When Na₄AuTl(001) surface in Fmmm (terminated by Na over 2 Au) is calculated with r2SCAN, the work function Φ is 2.54 eV.
We ran r2SCAN with HSE06 band edges on a P vacancy in CdAsP in I2₁2₁2₁ (growth conditions giving the lowest defect formation energy) (remark: further charges may be stable) and found that its E_form at the VBM (q = +3) is 1.48 eV, its E_form at the VBM (q = +2) is 0.92 eV, its E_form at the VBM (q = +1) is 0.54 eV and its E_form at the VBM (q = -1) is 2.68 eV.
We ran HSE06 on a Sb-for-Ge substitution in Sr₃Ge₂B₆O₁₆ in P-1 (remark: further charges may be stable) and found that its (1+/1-) CTL above the VBM is 3.42 eV and its (1+/1-) CTL below the CBM is 3.19 eV.
When SnGe₇Te₈(01-15) surface in R3m (terminated by Sn over 3 Ge, from the bulk band edges) is calculated with HSE06, the valence band maximum below the vacuum level is 4.34 eV.
We ran r2SCAN on the dilute limit of Cr doping in alpha-Ta₂C in P-3m1 (remark: it replaces Ta) and found that its enthalpy of solution at saturation is 1.00 eV, its volume change is -3.6 Å³ per solute atom and its magnetic moment of the solute atom is 1.9 Bohr magnetons.
We ran r2SCAN with HSE06 band edges on an O vacancy in MgZn₂O₃ in Imm2 (Wyckoff position 4d (0, 0.17, 0.75), growth conditions most favorable for the defect) (remark: further charges may be stable) and found that its E_form at the VBM (q = +2) is -2.12 eV, its E_form at the VBM (q = +1) is -0.40 eV and its E_form at the VBM (q = 0) is 1.31 eV.
When an Al-for-Mg substitution in MgHgZn₂Se₄ in I-42m (growth conditions giving the lowest defect formation energy) is calculated with r2SCAN+rVV10 with HSE06 band edges, the defect formation energy E^f for a mid-gap Fermi level is -0.13 eV.
We ran r2SCAN+rVV10 on the (103) surface of Cu(IO3)2 in P21/m (ending in I over IO3 (out of Cu2I2O6), 2 O, I, O (out of 3 O), Cu2IO3 (out of Cu2I2O6), 2 O, O and I, from the bulk band edges) and found that its valence band maximum below the vacuum level is 4.60 eV.
We ran HSE06 on PtSnTe(110) surface in P2₁3 (terminated by 2 Te over Pt₂SnTe, from the bulk band edges) and found that its valence band maximum below the vacuum level is 5.40 eV.
When a Be-for-In substitution adjacent to a Zn-for-In substitution in zinc blende InP is calculated with HSE06, the E_bind (EF at midgap, positive = bound) is -0.32 eV and the E_bind (EF at the CBM, positive = bound) is -0.32 eV.
When Ba₃In₄Sn₄(121) surface in Immm (terminated by In over Sn) is calculated with r2SCAN, the vertical relaxation of surface indium (negative towards the centre of the slab) is 0.04 Å.
We ran r2SCAN+rVV10 with HSE06 band edges on S vacancy in GeSb4S7 in P21/m (site 2e at 0.54 0.25 0.32, in the growth that favours it most) (remark: further charges may be stable) and found that its defect formation energy E^f for a mid-gap Fermi level is 1.03 eV.
We ran r2SCAN on Fe₃NiN(110) surface in Pm-3m (terminated by half a plane of Fe over FeNiN) and found that its γ_surf is 1.88 J m-2.
We ran DD-RSH-CAM on a F-for-Se substitution in GeSe₂ in Fdd2 (Wyck. 16b, frac. coords. 0.06 0.13 0.67) and found that its (1+/0) CTL above the VBM is 1.62 eV, its donor ionization energy (1+/0) is 1.39 eV, its acceptor ionization energy (0/1-) is 1.89 eV and its (0/1-) CTL below the CBM is 1.12 eV.
When Al on Si's site in Ru3Al2Si3 in P-1 (site 2i at 0.46 0.58 0.65, in the growth that favours it most) is calculated with r2SCAN with HSE06 band edges, the E_form at the VBM (q = 0) is 0.18 eV and the E_form at the VBM (q = -1) is 0.18 eV.
We ran r2SCAN on a random alloy of Ta0.733Nb0.267N in P-6m2 and found that its avg. NN spacing (Ta–N) is 2.22 Å and its avg. NN spacing (Nb–N) is 2.24 Å.